Computed values

Compound, Symmetry, Case, Theory, Remark, Result
α-PbO2-type TiO2 with 2 Ga and 2 Ta both substituting for Ti per 8 formula units, -, "lowest arrangement found, stress-free, space group Cc", HSE06 on r2SCAN+rVV10 geometries, not checked against measurements; the α-PbO2-type cell's phonons weren't tested, calculated band gap 4.43 eV
"a-InGaZnO4 (low density, 5.53 g/cc)", -, "O atom (bonded to 4 Zn; to 5 Zn without the defect; 2.78 Å from the defect) at interstitial H (charge -1; as a hydroxyl; nearest metals Ga at 2.4 Å, Zn at 2.5 Å, Ga at 2.7 Å, In at 2.9 Å and Zn at 3.0 Å)", HSE06 on r2SCAN geometries, "such values missed their lab check; a learned potential made the glass; metals trap two of the electrons, and in HSE06 such forms are almost never as stable as charge +1; includes a lasting rearrangement of the glass", quadrupole coupling C_Q of ¹⁷O -2.82 MHz
"amorphous MoO3 with an OH density of 4.1 nm⁻², as a model of native Mo oxide", -, "reaction [C6H5N]H* + MoO2Cl2 → [C6H5N]MoO2Cl* + HCl at a full inhibitor layer of aniline (bound by aniline + OH* → C6H6N* + H2O; 2.7 per nm²), less one molecule per cell,, 1.46 nm² surface unit cell, gas-phase pressure of 10 Pa", transition-state theory on optB88-vdW//r2SCAN+rVV10, "not checked against measurements; a structure isn't fully relaxed; from a constrained structure, not a true saddle; one patch of a glass that a learned potential made; with estimated vibrations", log10 of the rate constant of the reaction from the adsorbed state in s⁻¹ (400 °C) 0.8
gaseous HfMe3⁺, -, "singlet, cation of: trimethylhafnium", ωB97X-D3(BJ), -, Hf-C distance (center to ligand) 2.137 Å; C-Hf-C angle 102 degrees
gaseous Al(CH2SiMe3)Cl2, -, name: dichloro(trimethylsilylmethyl)aluminium, binary-encounter-Bethe (BEB) theory on Hartree-Fock orbitals with an ωB97M-V threshold, not checked against measurements, total electron-impact ionization cross section at 100 eV 21.8 Å²; total electron-impact ionization cross section at 200 eV 16.9 Å²; total electron-impact ionization cross section at 500 eV 9.67 Å²; total electron-impact ionization cross section at 1000 eV 5.80 Å²
gas-phase reaction RuO4 + Si(NH2)(OSiH3)3 → RuO3(NHSi(OSiH3)3)(OH), -, second reactant: a molecular model of an amino group on oxide; surface modeled: silicon oxynitride, ωB97M-V//ωB97X-D3(BJ), spin-contaminated, Eckart tunneling factor at the highest transition state (100 °C) 3.6; Eckart tunneling factor at the highest transition state (200 °C) 2.2; Eckart tunneling factor at the highest transition state (300 °C) 1.7; Eckart tunneling factor at the highest transition state (400 °C) 1.5
"amorphous multicomponent oxide with In, Ga and Zn cations in a mole ratio of 3:1:1", -, "H atom (of a hydroxyl; nearest O at 1.000 and 1.65 Å; its O has Zn at 1.99 Å (which has 4 O), In at 2.13 Å (5 O), Zn at 2.41 Å (5 O)) at interstitial H (charge +1; as a hydroxyl; nearest metals Zn at 2.4 Å, Zn at 2.4 Å, In at 2.6 Å, Zn at 2.8 Å and Zn at 2.9 Å)", DFT (r2SCAN), "such values missed their lab check, which had only other elements; a learned potential made the glass", quadrupole coupling C_Q of ²H 0.193 MHz; field-gradient asymmetry η 0.04
"Si0.5Ge0.5(100)-(2×1), with one H on each dimer atom", -, "etch step (*GeH)(*Si)2Si(OH) + H2O(g) → (*Si)2Si(OH)2 + *GeH2 (H2O breaking the Si-Ge dimer bond), at the Si that starts bonded to O at 1.66, Si at 2.35, Si at 2.36 and Ge at 2.47 Å, whose 2.47 Å bond breaks, 1.22 nm² cell", transition-state theory on RPBE//r2SCAN+rVV10, r2SCAN+rVV10 missed its lab check on barriers; one random arrangement of the alloy, "log10 of the rate of crossing the barrier in s⁻¹ (from the gas at 1 Torr, per free site, 25 °C) -19.3; log10 of the rate of crossing the barrier in s⁻¹ (from the gas at 1 Torr, per free site, 250 °C) -10.1; log10 of the rate of crossing the barrier in s⁻¹ (from the gas at 1 Torr, per free site, 600 °C) -5.1"
interstitial H in amorphous In-Zn oxide (In:Zn = 1:5), -, "150-atom sample no. 4, Fermi level at the conduction band minimum, against ½H2", DFT (r2SCAN), a learned potential made the glass; not checked against measurements; the trap may ionise in a larger cell; includes a lasting rearrangement of the glass, "formation energy at the most stable site (charge -1, as a hydroxyl beside two trapped electrons) 0.63 eV"
GaN, -, "Er substitutional on Ga (ErGa), direction-averaged, at a neutral defect density of 1e20 cm^-3", PBEsol (partly with r2SCAN force constants) + T-matrix and Boltzmann transport, "the same calculation in r2SCAN missed its lab check; from a small supercell, whose images affect the defect strongly", lattice thermal conductivity at 300 K (free paths limited by boundaries to 20 nm) 16.4 W/(m K); lattice thermal conductivity at 300 K (free paths limited by boundaries to 100 nm) 35.2 W/(m K); lattice thermal conductivity at 300 K (free paths limited by boundaries to 1000 nm) 59.0 W/(m K)
β-Ga2O3, C2/m, "C on O's site, threefold (two tetrahedral Ga neighbors) O site, charge +4, C relaxed off the site, like an interstitial beside a vacancy, no free-carrier scattering, 1e20 defects/cm³", PBEsol (partly with r2SCAN force constants) + T-matrix and Boltzmann transport, "the same calculation in r2SCAN missed its lab check on dopants that give free carriers; the defect's scattering is probably a little low; rough, as an atom is too loosely held to be harmonic", mean phonon-defect scattering rate (1.5 THz) 250 ns⁻¹; mean phonon-defect scattering rate (2 THz) 230 ns⁻¹; mean phonon-defect scattering rate (3 THz) 280 ns⁻¹; mean phonon-defect scattering rate (4 THz) 230 ns⁻¹; mean phonon-defect scattering rate (6 THz) 230 ns⁻¹
gas-phase dissociation SeCl(OEt)⁻ → Se(OEt)⁻ + Cl, -, -, ωB97M-V//ωB97X-D3(BJ), not checked against measurements, dissociation energy at 0 K 2.51 eV
the reaction AlH3Cl* → AlH3* + Cl* on Al/Ni-terminated NiAl(110), -, -, RPBE//rev-vdW-DF2, no saddle was found on the path; the top lies below the separated reactants or products, energy of the proposed path's top above the adsorbed reactant 0.71 eV
Σ19 (331)[1-10] symmetric tilt grain boundary in rock-salt TaC, -, -, DFT (r2SCAN), not checked against measurements, work of separation 4.93 J/m²
"freestanding (001)-oriented Hf0.5Zr0.5O2 thin film 6 cation layers thick, cut from the ferroelectric orthorhombic Pca2_1 phase", -, "polar axis c, Hf and Zr in alternate planes, at +3% biaxial strain, with 1 × (OH⁻ added on the positive face and H⁺ added on the negative face) per 28 Å² cell", one-shot HSE06 on r2SCAN+rVV10 orbitals and geometries, not checked against measurements; sensitive to the arrangement of H; the k-mesh can miss a band edge, ionisation energy (polarization's positive face) 7.63 eV; ionisation energy (polarization's negative face) 6.92 eV; electron affinity (polarization's positive face) 2.51 eV; electron affinity (polarization's negative face) 1.80 eV; calculated band gap (counting any surface states) 5.12 eV
amorphous indium zinc oxide with an atomic In:Zn ratio of 1:3, -, "Zn atom (neighbours O at 1.97, 1.99 and 2.03 Å; H at 1.59 Å; nearest metal Zn at 2.75 Å; 1.59 Å from the defect) at an O vacancy holding one H (charge -1; as H on metal; the missing O was bonded to 1 In and 3 Zn; nearest metals Zn at 1.5 Å, Zn at 1.7 Å, Zn at 1.8 Å, Zn at 2.6 Å and Zn at 2.9 Å)", HSE06 ΔSCF on r2SCAN geometries, "not checked against measurements; a learned potential made the glass; metals trap two of the electrons, and in HSE06 such forms are almost never as stable as charge +1; without the cell's charged background, about 0.2 eV higher per unit of positive charge", core-level Zn 2p binding-energy shift (relative to its element's mean in the defect-free film) -0.16 eV
the reaction Ti(CH3)Cl3* + Si* → Ti(CH3)Cl2* + SiCl* on Si-terminated C54-TiSi2(111), -, -, optB88-vdW//rev-vdW-DF2, this method puts whole depositions too far uphill; the surface itself rearranges; a pose that displaces a surface atom is lower, reaction energy (each species adsorbed separately) 0.37 eV
"Ru–Pt pair (neutral atoms, isolated)", -, "lowest-lying state found, measured from the free-atom dissociation limit", scalar-relativistic MP2, "not checked against measurements; lacks spin-orbit coupling, which matters here", interaction energy (1.1 Å apart) 151.4 eV; interaction energy (1.2 Å apart) 91.90 eV; interaction energy (1.3 Å apart) 55.41 eV; interaction energy (1.4 Å apart) 32.69 eV; interaction energy (1.5 Å apart) 18.45 eV; interaction energy (1.8 Å apart) 0.325 eV
"O–Si pair (neutral atoms, isolated)", -, "lowest state found, a positive value means Si is the positive end of the dipole", scalar-relativistic r2SCAN, -, dipole moment (0.1 Å apart) 3.92 D; dipole moment (0.125 Å apart) -1.04 D; dipole moment (0.15 Å apart) -1.77 D; dipole moment (0.2 Å apart) -2.14 D; dipole moment (0.25 Å apart) -2.38 D; dipole moment (0.3 Å apart) -3.03 D
amorphous SiBCN with 8% H (modelled as Si28B24N54C8H10), -, "reaction Si-N + HF → Si-F + H-N of one molecule with one Si-N bond, at one 1.67 Å bond picked as typical, with the attacked Si bonded to 3 N and 1 C, and the leaving N to 3 Si at angles of 124° and 140° to the bond", r2SCAN+rVV10, this method missed its lab check on reaction energies; the glass is a bond-switching model; other bonds change too; this glass's gap and easiest reactions may be those of defects; the molecule falls apart with no barrier; the attacked bond doesn't fully break, "reaction energy (from the free gas and the empty glass, negative if favourable) 0.16 eV"
formation of the ReI2⁺/I⁻ ion pair in electron collisions with free ReI3 molecules, -, -, ωB97M-V//ωB97X-D3(BJ), not checked against measurements, thermochemical threshold energy at 0 K 7.59 eV
single copper adatom on one pseudomorphic layer of Cu on W(110), -, -, RPBE, not checked against measurements; the added element's arrangement is assumed, hopping diffusion barrier in the easiest direction 0.258 eV; barrier for exchange with a surface atom 0.294 eV
the aqueous half-reaction [MoF2(OH)2(H2O)2] + H⁺ + e⁻ ⇌ [MoF2(OH)(H2O)3], -, -, r2SCAN-D4/SMD//B3LYP-D4 with no outer waters, the same calculation in ωB97M-V/SMD missed its lab check; the method's mean absolute error on like measurements is 0.26 V, standard reduction potential vs SHE -0.57 V
Si(001)–SiO2 interface model 4, -, Si atom (bonded to 4 O at 1.61 to 1.63 Å; 1.9 Å into the amorphous SiO2 from the interface) in a stack, PBEsol ΔSCF on HSE06 geometries, atoms' shifts narrowly missed their lab check; one small model of the interface; the frozen core made Si's shifts 12% too large in test molecules; includes this model's interface dipole, core-level Si 2p binding-energy shift (relative to the mean line inside the Si) 3.34 eV; initial-state part of the Si 2p shift (relative to the mean line inside the Si) 1.39 eV; final-state (screening) part of the Si 2p shift (relative to the mean line inside the Si) 1.95 eV
corundum (Al2O3), -, "interstitial Rh (Rh_{i}), total spin moment of 0 μB in the -1 charge state and 1 μB in the -2 charge state", r2SCAN + one-dimensional multiphonon theory with HSE06 coupling, "the same atoms are lower as another defect; from an extrapolated curve; such values missed their lab check badly, and real capture can be far faster", direct multiphonon capture cross-section at 300 K (electron capture at charge -1) 8.4e-19 cm²
the reaction TiCpCl3(g) + 3 Al(CH3)3(g) → TiAl(s) + AlCp(g) + AlCl3(g) + 9/4 C2H4(g) + 9/2 CH4(g), -, -, ωB97M-V with measured sublimation enthalpies and rev-vdW-DF2's formation energy of the solid, this method missed its lab check, reaction enthalpy at 298 K 0.45 eV
"amorphous multicomponent oxide with In, Ga and Zn cations in a mole ratio of 2:3:1", -, "Ga atom (with a share of the trapped electrons; neighbours O at 1.86, 1.92 and 1.94 Å; nearest metal In at 2.70 Å; 3.41 Å from the defect) at interstitial H (charge -1; as a hydroxyl; nearest metals Zn at 2.5 Å, Ga at 2.6 Å, In at 2.8 Å, In at 2.9 Å and In at 3.0 Å)", DFT (r2SCAN), "not checked against measurements; a learned potential made the glass; metals trap two of the electrons, and in HSE06 such forms are almost never as stable as charge +1; includes a lasting rearrangement of the glass; without the cell's charged background, about 0.2 eV higher per unit of positive charge; with the core hole its sign may differ", initial-state Ga 1s binding-energy shift (relative to its element's mean in the defect-free film) -0.14 eV; initial-state Ga 1s binding-energy shift (relative to the same atom without the defect) 0.03 eV
the gas-phase dissociative electron attachment e⁻ + InH2(OH2) → InH2⁻ + H2O, -, -, PBE0-D3(BJ)//ωB97X-D3(BJ), not checked against measurements, thermochemical threshold energy at 0 K -0.98 eV
the gas-phase reaction WOCl2 → WCl2 + O, -, -, a collision-limit estimate on ωB97M(2)//PBE0-D3(BJ) with Lindemann falloff, not checked against measurements; a ground state's spin is unsure, "log10 of an upper bound on the rate constant in s⁻¹ (300 °C, in 100 Pa of N2) -53.8"
gaseous BiBr, -, name: bismuth monobromide, binary-encounter-Bethe (BEB) theory on Hartree-Fock orbitals with an ωB97M-V threshold, not checked against measurements, total electron-impact ionization cross section at 10 eV 0.724 Å²; total electron-impact ionization cross section at 12 eV 1.64 Å²; total electron-impact ionization cross section at 15 eV 3.59 Å²; total electron-impact ionization cross section at 20 eV 5.94 Å²; total electron-impact ionization cross section at 30 eV 8.40 Å²; total electron-impact ionization cross section at 50 eV 9.58 Å²
orthorhombic Pca2_1 HfO2 with Al and Ce on 12.5% and 6.25% of the cation sites and compensating V_O on 3.12% of the O sites, -, "at zero stress, one Hf26Al4Ce2O62 SQS realization, spatially uniform switching, roles of polar and spacer layers exchanged", r2SCAN+rVV10, -, volume per cation site (at the transition state) 33.29 Å³; calculated band gap (at the transition state) 2.06 eV
Me-amd transfer from adsorbed Al(CH3CH(CH2)CH3)2(Me-amd) to the Al/Sc-terminated Al3Sc(111) surface (leaving adsorbed Al(CH3CH(CH2)CH3)2), -, "Me-amd: N,N'-dimethylacetamidinate", optB88-vdW//rev-vdW-DF2, this method puts whole depositions too far uphill, reaction energy (each species adsorbed separately) -0.34 eV